Compound	System	Functional	Remark	Log10 of the forward rate constant in s⁻¹ (200 °C)	Log10 of the forward rate constant in s⁻¹ (300 °C)	Log10 of the forward rate constant in s⁻¹ (400 °C)	Log10 of the backward rate constant in s⁻¹ (300 °C, per site at unit coverages)
dissociation of adsorbed HCOOH into adsorbed COOH and H on Ru(0001) with 1.3 preadsorbed Cp ligands per nm²	lateral cell area: 1.59 nm²	harmonic transition-state theory on optB88-vdW//rev-vdW-DF2	the same calculation in rev-vdW-DF2 missed its lab check on clean surfaces' barriers	9.5	10.0	10.4	3.3